Computed values

Q: What does MACE-MPA-0 (machine-learned potential) give for Co2In (space group C2/m)?
A: The ΔH$_f$ is 0.2 eV per atom.

Q: What does DFT-PBEsol give for Zr$_3$As$_4$ (space group I$\bar{4}$3d, No. 220)?
A: The atomic volume is 19 Å3/atom.